First-principles data

| compound | symmetry | system | functional | remark | theoretical energy band gap [eV] |
|---|---|---|---|---|---|
| U2O2Te | I4/mmm | - | PBEsol+SOC | doubtful | 0.00 |
| InSnI3(001) surface | C2/m | 11.6 Å thick film | DFT (PBEsol) | - | 1.47 |